Relaxed structures from a DFT study of O on Si's site at the 30° Shockley partial in Si (Fd-3m)

They can include metastable forms and reference structures, such as a clean host or a free molecule. Learned potentials proposed many of the starting structures, and made any amorphous part.

The defect in the dipole's cell (OSi575), relaxed in r2SCAN:
576
Lattice="20.5541 -18.8822 0.9265 19.5229 18.8822 -0.7957 0 0 15.3992" pbc="T T T"
Si 11.994 9.034 -0.314
Si 27.587 9.797 -0.279
Si 25.414 6.655 -0.163
Si 25.379 9.005 -0.183
Si 14.232 9.821 -0.199
Si 14.254 12.192 -0.177
Si 16.554 3.535 -0.074
Si 16.505 5.893 -0.144
Si 23.2 5.877 -0.109
Si 18.733 6.669 -0.115
Si 18.711 9.026 -0.134
Si 20.937 9.804 -0.132
Si 20.942 12.161 -0.106
Si 23.163 12.942 -0.136
Si 16.499 12.963 -0.114
Si 23.193 15.299 -0.07
Si 21.072 2.746 -0.004
Si 23.302 3.528 0.002
Si 16.549 15.324 -0.04
Si 18.796 16.109 -0.019
Si 12.379 -0.411 0.136
Si 18.923 -0.39 0.091
Si 14.552 0.391 0.069
Si 21.131 0.392 0.08
Si 12.423 -2.779 0.257
Si 25.77 -2.731 0.269
Si 28.09 -6.649 0.411
Si 10.292 -6.036 0.415
Si 10.284 -3.728 0.422
Si 8.059 -6.748 0.543
Si 30.322 -5.818 0.516
Si 30.32 -3.421 0.462
Si 5.878 -2.785 0.663
Si 32.556 -2.615 0.846
Si 5.949 -0.401 0.842
Si 3.784 0.403 0.934
Si 39.541 -0.404 1.064
Si 37.351 0.409 1.119
Si 4.057 2.76 1.156
Si 6.327 3.526 1.238
Si 32.72 -0.219 1.298
Si 6.377 5.893 1.315
Si 33.109 3.674 1.397
Si 33.222 5.998 1.412
Si 8.627 6.649 1.517
Si 28.762 6.676 1.545
Si 28.724 9.024 1.618
Si 10.877 9.848 1.582
Si 9.184 -0.629 1.71
Si 10.948 2.693 1.678
Si 13.138 5.882 1.683
Si 26.56 5.884 1.748
Si 15.357 9.038 1.739
Si 24.265 9.788 1.748
Si 30.831 3.341 1.84
Si 13.173 3.518 1.765
Si 19.854 5.881 1.819
Si 15.369 6.674 1.763
Si 22.075 6.659 1.809
Si 22.047 9.012 1.789
Si 17.591 9.815 1.786
Si 24.26 12.138 1.769
Si 17.605 12.176 1.813
Si 19.837 12.954 1.827
Si 17.687 2.747 1.872
Si 24.481 2.755 1.941
Si 19.907 3.527 1.885
Si 26.74 3.541 1.941
Si 19.882 15.312 1.898
Si 22.11 16.103 1.878
Si 15.599 -0.397 2.043
Si 22.288 -0.388 1.995
Si 28.865 -0.283 1.991
Si 11.243 0.366 2.033
Si 17.804 0.394 2.011
Si 24.499 0.399 1.969
Si 17.939 -16.105 2.09
Si 20.173 -15.316 2.071
Si 20.243 -12.958 2.137
Si 20.188 -3.524 2.116
Si 15.728 -2.751 2.124
Si 22.407 -2.742 2.128
Si 22.474 -12.175 2.159
Si 15.888 -12.12 2.158
Si 15.846 -9.782 2.203
Si 22.493 -9.813 2.19
Si 18.057 -9.007 2.177
Si 24.727 -9.03 2.243
Si 18.028 -6.658 2.17
Si 24.722 -6.662 2.226
Si 13.576 -5.903 2.227
Si 20.244 -5.878 2.167
Si 13.53 -3.551 2.183
Si 26.926 -3.486 2.237
Si 11.402 -9.056 2.312
Si 11.381 -6.722 2.349
Si 26.955 -5.861 2.309
Si 9.17 -2.891 2.317
Si 29.155 -2.636 2.322
Si 29.202 -9.848 2.404
Si 30.819 0.934 2.354
Si 31.449 -6.65 2.468
Si 6.952 -5.977 2.488
Si 6.964 -3.634 2.537
Si 33.69 -5.872 2.655
Si 33.723 -3.497 2.728
Si 7.253 0.36 2.691
Si 35.997 -2.754 2.815
Si 2.71 -0.409 2.853
Si 0.518 0.4 2.907
Si 36.255 -0.396 3.028
Si 34.09 0.429 3.124
Si 7.474 2.702 3.146
Si 30.01 5.614 3.205
Si 34.133 2.806 3.293
Si 32.076 6.707 3.331
Si 9.746 3.432 3.534
Si 9.754 5.825 3.476
Si 11.993 9.035 3.535
Si 11.989 6.653 3.58
Si 14.229 9.829 3.649
Si 27.606 9.771 3.56
Si 14.319 2.738 3.731
Si 16.498 5.888 3.704
Si 23.202 5.876 3.73
Si 18.727 6.667 3.733
Si 25.42 6.654 3.671
Si 18.709 9.025 3.713
Si 25.385 9.005 3.657
Si 20.936 9.805 3.715
Si 14.245 12.203 3.67
Si 20.946 12.163 3.74
Si 23.171 12.943 3.709
Si 16.49 12.966 3.739
Si 21.039 2.741 3.815
Si 16.547 3.529 3.774
Si 23.252 3.523 3.803
Si 16.535 15.327 3.815
Si 23.214 15.302 3.773
Si 18.778 16.111 3.836
Si 18.957 -0.395 3.927
Si 25.51 -0.404 3.947
Si 14.438 0.386 3.949
Si 21.163 0.388 3.914
Si 27.689 0.369 3.905
Si 21.26 -16.114 3.988
Si 16.84 -15.302 4.037
Si 23.508 -15.324 4.014
Si 16.848 -3.54 4.049
Si 19.057 -2.75 4.03
Si 12.225 -0.431 4.042
Si 27.758 2.723 3.993
Si 23.576 -12.964 4.087
Si 16.921 -12.949 4.088
Si 19.141 -12.169 4.071
Si 19.148 -9.812 4.101
Si 14.717 -9.039 4.138
Si 21.372 -9.032 4.112
Si 14.694 -6.688 4.139
Si 21.353 -6.676 4.101
Si 16.904 -5.894 4.096
Si 23.578 -5.898 4.135
Si 23.527 -3.542 4.076
Si 12.415 -2.778 4.114
Si 25.746 -2.748 4.127
Si 25.819 -12.188 4.156
Si 12.507 -9.843 4.2
Si 25.846 -9.819 4.181
Si 28.085 -9.036 4.301
Si 28.095 -6.654 4.258
Si 10.249 -5.924 4.274
Si 10.226 -3.562 4.288
Si 30.346 -3.441 4.304
Si 8.059 -6.756 4.392
Si 30.331 -5.832 4.356
O 29.296 3.244 4.431
Si 5.919 -2.804 4.504
Si 6.129 -0.439 4.629
Si 32.624 -2.719 4.669
Si 3.92 0.386 4.738
Si 30.898 0.588 4.769
Si 39.473 -0.402 4.948
Si 32.972 -0.386 5.027
Si 37.276 0.405 5.012
Si 4.076 2.752 4.994
Si 6.342 3.516 5.072
Si 32.88 3.628 5.151
Si 6.386 5.886 5.156
Si 33.114 5.952 5.275
Si 28.825 6.46 5.277
Si 30.62 2.807 5.389
Si 8.632 6.646 5.363
Si 28.744 8.872 5.396
Si 10.875 9.846 5.433
Si 10.922 2.68 5.544
Si 13.129 5.872 5.536
Si 13.159 3.503 5.619
Si 26.552 5.856 5.571
Si 15.363 6.668 5.611
Si 22.073 6.659 5.649
Si 15.355 9.034 5.585
Si 22.046 9.012 5.634
Si 17.591 9.809 5.633
Si 24.265 9.784 5.591
Si 24.256 12.133 5.62
Si 28.969 -0.407 5.741
Si 17.688 2.747 5.717
Si 19.907 3.527 5.728
Si 19.852 5.882 5.664
Si 17.608 12.17 5.657
Si 19.84 12.953 5.672
Si 19.888 15.311 5.738
Si 22.118 16.103 5.716
Si 15.63 -0.402 5.847
Si 17.827 0.393 5.831
Si 24.289 2.72 5.764
Si 26.464 3.519 5.751
Si 17.92 -16.107 5.94
Si 20.159 -15.318 5.925
Si 22.235 -0.414 5.875
Si 24.427 0.374 5.868
Si 20.234 -12.961 5.99
Si 15.811 -12.165 6.021
Si 22.465 -12.177 6.012
Si 22.486 -9.818 6.041
Si 18.032 -9.032 6.03
Si 18.01 -6.679 6.025
Si 20.227 -5.897 6.02
Si 13.531 -3.566 6.03
Si 20.17 -3.543 5.969
Si 15.728 -2.758 5.966
Si 22.385 -2.764 5.982
Si 11.089 0.346 5.982
Si 15.815 -9.816 6.058
Si 11.39 -9.103 6.133
Si 24.72 -9.039 6.095
Si 11.377 -6.759 6.147
Si 24.713 -6.677 6.075
Si 13.572 -5.923 6.068
Si 26.912 -3.524 6.084
Si 26.946 -5.889 6.156
Si 29.151 -2.724 6.168
Si 29.203 -9.851 6.253
Si 31.444 -6.652 6.324
Si 6.946 -5.981 6.334
Si 9.143 -2.879 6.293
Si 6.947 -3.639 6.413
Si 33.689 -5.891 6.524
Si 33.725 -3.522 6.61
Si 2.768 -0.408 6.648
Si 7.088 0.389 6.643
Si 35.984 -2.754 6.679
Si 0.573 0.398 6.712
Si 36.129 -0.386 6.929
Si 9.14 -0.626 6.951
Si 33.914 0.433 7.04
Si 7.445 2.72 7.016
Si 34.009 2.804 7.073
Si 32.021 6.706 7.234
Si 9.748 5.83 7.33
Si 29.829 5.869 7.321
Si 27.611 9.724 7.347
Si 9.732 3.441 7.391
Si 11.987 6.652 7.432
Si 11.994 9.033 7.386
Si 29.815 3.524 7.482
Si 25.419 6.652 7.502
Si 25.382 8.997 7.498
Si 14.234 9.815 7.501
Si 14.257 12.183 7.523
Si 14.333 2.737 7.578
Si 27.624 2.753 7.648
Si 16.553 3.536 7.623
Si 16.502 5.894 7.553
Si 23.196 5.876 7.57
Si 18.73 6.669 7.581
Si 18.709 9.027 7.563
Si 20.936 9.804 7.563
Si 20.94 12.161 7.59
Si 23.162 12.941 7.558
Si 16.5 12.957 7.585
Si 23.191 15.298 7.626
Si 27.837 0.407 7.674
Si 21.003 2.738 7.681
Si 23.204 3.525 7.676
Si 16.554 15.318 7.657
Si 18.796 16.108 7.68
Si 21.273 -16.116 7.825
Si 16.76 -15.315 7.847
Si 12.378 -0.416 7.835
Si 18.91 -0.4 7.79
Si 25.627 -0.407 7.763
Si 14.55 0.389 7.768
Si 21.113 0.383 7.779
Si 23.518 -15.328 7.853
Si 16.893 -12.962 7.934
Si 23.58 -12.968 7.93
Si 19.12 -12.18 7.918
Si 16.891 -5.895 7.948
Si 16.838 -3.54 7.901
Si 23.526 -3.543 7.924
Si 19.045 -2.754 7.882
Si 25.824 -12.198 8.001
Si 19.139 -9.822 7.95
Si 25.845 -9.828 8.029
Si 14.704 -9.039 7.994
Si 21.365 -9.038 7.962
Si 14.681 -6.689 7.993
Si 21.351 -6.68 7.95
Si 23.578 -5.9 7.984
Si 12.421 -2.786 7.955
Si 25.752 -2.756 7.971
Si 12.491 -9.831 8.065
Si 28.087 -6.664 8.112
Si 10.292 -6.052 8.108
Si 10.283 -3.74 8.118
Si 28.084 -9.044 8.152
Si 8.07 -6.801 8.203
Si 30.323 -5.843 8.217
Si 30.328 -3.455 8.169
Si 5.877 -2.784 8.356
Si 32.595 -2.715 8.538
Si 5.947 -0.401 8.539
Si 3.781 0.403 8.632
Si 39.538 -0.405 8.759
Si 37.344 0.401 8.81
Si 4.056 2.759 8.853
Si 6.327 3.525 8.938
Si 32.807 -0.374 8.988
Si 6.379 5.891 9.014
Si 33.094 3.609 9.112
Si 33.129 5.947 9.143
Si 8.628 6.646 9.217
Si 28.702 6.702 9.245
Si 28.693 9.037 9.296
Si 10.877 9.841 9.285
Si 9.184 -0.632 9.406
Si 10.952 2.693 9.379
Si 30.905 2.862 9.416
Si 13.14 5.883 9.384
Si 26.509 5.888 9.438
Si 15.358 9.039 9.444
Si 24.268 9.787 9.434
Si 13.178 3.518 9.467
Si 19.853 5.882 9.514
Si 15.371 6.674 9.466
Si 22.076 6.661 9.497
Si 22.048 9.013 9.482
Si 17.593 9.812 9.487
Si 24.262 12.135 9.46
Si 17.606 12.173 9.515
Si 19.838 12.952 9.527
Si 17.677 2.747 9.577
Si 24.336 2.739 9.598
Si 19.892 3.528 9.593
Si 26.529 3.538 9.562
Si 19.882 15.31 9.598
Si 22.11 16.101 9.577
Si 17.903 -16.109 9.748
Si 20.147 -15.321 9.748
Si 15.596 -0.399 9.743
Si 22.269 -0.404 9.695
Si 28.822 -0.383 9.679
Si 11.243 0.364 9.731
Si 17.801 0.393 9.713
Si 24.474 0.386 9.669
Si 20.232 -12.965 9.831
Si 20.176 -3.537 9.816
Si 15.725 -2.754 9.824
Si 22.392 -2.756 9.828
Si 15.818 -12.157 9.877
Si 22.465 -12.184 9.856
Si 15.821 -9.809 9.908
Si 22.484 -9.823 9.889
Si 18.037 -9.027 9.878
Si 24.718 -9.044 9.942
Si 18.015 -6.674 9.87
Si 24.707 -6.682 9.925
Si 13.571 -5.908 9.927
Si 20.232 -5.892 9.867
Si 13.527 -3.554 9.882
Si 26.898 -3.532 9.935
Si 11.388 -9.07 10.017
Si 11.376 -6.732 10.049
Si 26.938 -5.894 10.009
Si 9.171 -2.894 10.01
Si 29.121 -2.709 10.021
Si 30.885 0.602 9.996
Si 29.202 -9.853 10.105
Si 31.451 -6.659 10.174
Si 6.958 -5.995 10.154
Si 6.967 -3.647 10.218
Si 33.699 -5.899 10.367
Si 33.741 -3.535 10.445
Si 7.253 0.357 10.388
Si 36.009 -2.77 10.518
Si 2.707 -0.411 10.552
Si 0.514 0.397 10.604
Si 36.282 -0.414 10.735
Si 34.118 0.386 10.83
Si 7.473 2.7 10.846
Si 34.197 2.767 10.979
Si 32.032 6.723 11.086
Si 9.745 3.431 11.234
Si 9.754 5.824 11.178
Si 29.795 6.021 11.183
Si 11.994 9.034 11.24
Si 27.584 9.813 11.246
Si 29.789 3.716 11.293
Si 11.99 6.652 11.282
Si 14.324 2.739 11.437
Si 16.504 5.888 11.406
Si 23.187 5.882 11.428
Si 18.734 6.666 11.435
Si 25.396 6.673 11.369
Si 18.714 9.025 11.414
Si 25.374 9.021 11.357
Si 14.23 9.827 11.359
Si 20.942 9.802 11.415
Si 14.247 12.201 11.388
Si 20.95 12.161 11.439
Si 23.176 12.94 11.406
Si 16.493 12.961 11.444
Si 21.03 2.743 11.528
Si 27.654 2.767 11.475
Si 16.552 3.53 11.485
Si 23.236 3.529 11.519
Si 16.539 15.321 11.523
Si 23.216 15.299 11.471
Si 18.782 16.107 11.539
Si 18.958 -0.393 11.629
Si 25.525 -0.399 11.64
Si 21.163 0.39 11.618
Si 27.697 0.401 11.577
Si 21.246 -16.116 11.671
Si 16.876 -15.31 11.725
Si 23.499 -15.326 11.706
Si 16.85 -3.536 11.749
Si 19.058 -2.747 11.73
Si 12.226 -0.428 11.742
Si 14.44 0.389 11.65
Si 16.919 -12.954 11.783
Si 23.576 -12.966 11.782
Si 19.138 -12.171 11.766
Si 19.148 -9.814 11.799
Si 14.717 -9.025 11.842
Si 21.371 -9.033 11.81
Si 14.696 -6.676 11.84
Si 21.351 -6.676 11.8
Si 16.905 -5.889 11.796
Si 23.577 -5.898 11.835
Si 23.524 -3.542 11.775
Si 12.415 -2.774 11.813
Si 25.743 -2.747 11.822
Si 25.819 -12.19 11.854
Si 12.512 -9.829 11.913
Si 25.844 -9.822 11.881
Si 28.085 -9.04 12.002
Si 28.093 -6.659 11.959
Si 10.246 -5.916 11.97
Si 10.225 -3.556 11.985
Si 30.342 -3.446 12.004
Si 8.048 -6.728 12.08
Si 30.33 -5.835 12.059
Si 5.924 -2.816 12.194
Si 6.129 -0.447 12.325
Si 32.625 -2.721 12.364
Si 3.92 0.382 12.436
Si 30.934 0.619 12.45
Si 32.986 -0.391 12.738
Si 39.481 -0.406 12.653
Si 37.287 0.401 12.72
Si 4.069 2.75 12.689
Si 6.337 3.516 12.769
Si 33.139 3.63 12.921
Si 6.385 5.886 12.855
Si 33.151 5.966 12.985
Si 30.951 2.872 13.116
Si 8.631 6.647 13.063
Si 28.695 6.75 13.12
Si 10.875 9.851 13.136
Si 10.921 2.68 13.244
Si 13.131 5.872 13.237
Si 28.693 9.075 13.164
Si 13.158 3.503 13.321
Si 26.511 5.903 13.289
Si 15.366 6.666 13.314
Si 15.358 9.031 13.29
Si 22.048 9.011 13.34
Si 17.594 9.809 13.336
Si 24.265 9.787 13.3
Si 24.255 12.136 13.324
Si 28.99 -0.35 13.429
Si 17.704 2.751 13.429
Si 26.56 3.555 13.402
Si 19.859 5.883 13.37
Si 22.078 6.658 13.36
Si 17.612 12.169 13.361
Si 19.844 12.951 13.373
Si 19.892 15.309 13.441
Si 22.123 16.101 13.417
Si 15.635 -0.395 13.548
Si 17.833 0.397 13.534
Si 24.364 2.751 13.453
Si 19.929 3.529 13.452
Si 17.945 -16.112 13.64
Si 20.175 -15.318 13.622
Si 22.256 -0.396 13.574
Si 24.453 0.397 13.563
Si 20.246 -12.959 13.681
Si 22.473 -12.174 13.707
Si 15.837 -12.144 13.72
Si 22.491 -9.813 13.739
Si 18.047 -9.018 13.729
Si 18.02 -6.666 13.724
Si 20.237 -5.885 13.72
Si 13.537 -3.55 13.731
Si 20.181 -3.531 13.669
Si 15.734 -2.749 13.666
Si 22.397 -2.749 13.682
Si 11.089 0.347 13.683
Si 15.832 -9.797 13.756
Si 11.395 -9.059 13.842
Si 24.724 -9.032 13.793
Si 11.384 -6.725 13.85
Si 24.718 -6.668 13.774
Si 13.58 -5.901 13.768
Si 26.918 -3.507 13.778
Si 26.951 -5.875 13.854
Si 29.151 -2.683 13.852
Si 29.203 -9.849 13.954
Si 31.444 -6.644 14.029
Si 6.944 -5.976 14.041
Si 9.143 -2.876 13.992
Si 6.946 -3.636 14.115
Si 33.682 -5.865 14.235
Si 33.708 -3.484 14.329
Si 2.772 -0.41 14.349
Si 7.086 0.386 14.341
Si 35.981 -2.749 14.381
Si 0.578 0.398 14.416
Si 36.138 -0.385 14.64
Si 9.139 -0.625 14.653
Si 7.44 2.718 14.714
Si 33.93 0.451 14.754
Si 34.146 2.811 14.84
Si 32.049 6.736 14.928
Si 9.746 5.83 15.03
Si 29.835 5.952 14.978
Si 9.727 3.44 15.09
Si 29.882 3.612 15.113
Si 11.985 6.653 15.131
Si 14.334 2.739 15.278
Si 27.71 2.793 15.317
Si 27.867 0.447 15.369
Si 21.277 -16.115 15.531
Si 25.655 -0.381 15.458
Si 16.855 -15.304 15.585
Si 23.521 -15.327 15.554
Si 23.582 -12.966 15.63
Si 16.939 -12.948 15.623
Si 19.154 -12.165 15.612
Si 19.157 -9.808 15.648
Si 21.364 -6.667 15.65
Si 16.901 -5.882 15.647
Si 16.847 -3.529 15.6
Si 23.543 -3.525 15.624
Si 19.056 -2.743 15.582
Si 25.825 -12.193 15.701
Si 25.848 -9.822 15.729
Si 14.721 -9.019 15.689
Si 21.379 -9.025 15.661
Si 14.69 -6.672 15.691
Si 23.59 -5.884 15.684
Si 12.508 -9.804 15.758
Si 28.085 -9.034 15.851
